Calculated properties

- SmPt2Zn2 in P4/mmm: HSE06 hybrid DFT calculated band-gap energy 0.00 eV
- NbCo2Al in P4/mmm: DFT (PBEsol) electronic density of states near the Fermi level (within about 0.2 eV) 0.735 states/eV per atom, mean Fermi speed 3.799 10⁵ m/s, Voigt–Reuss–Hill shear modulus 100.3 GPa, E_VRH 259.8 GPa, C11 335.0 GPa, C12 135.8 GPa
- Co3PdGe4 in C2/m: HSE06 hybrid DFT calculated band-gap energy 0.00 eV
- Li2MgY3S6 in C2/m, [001], [010] shear strain component = +2.25%: rMS-RPBEl electronic density of states near the Fermi level (within about 0.4 eV) 0.228 states/eV per atom
- Ni5PdGe3 in Amm2: MACE-MPA-0 (machine-learned potential) ΔHf -0.32 eV per atom
- TiV2Cr in Immm: MACE-MPA-0 (machine-learned potential) incompressibility 152 GPa
- Ga5N4Sb in R3m, biaxial ε∥ = -0.5%, (0001) plane: r2SCAN+rVV10 average volume per atom 14.3 Å3/atom
- Ti5SSe9 in P3m1: r2SCAN+D3(BJ) C33 38.14 GPa, C44 14.39 GPa, Voigt-Reuss-Hill Poisson ratio ν_VRH 0.214